At the hybrid DFT (HSE06) level, Sc4Mn4Pb3Si in I4mm shows a magnetic moment of 1.29 μ_B/atom.

At the DFT (r2SCAN) level, tetragonal U2Ir2Tl in P4/mbm, tetragonal shows a magnetic moment of 0.78 μ_B/atom.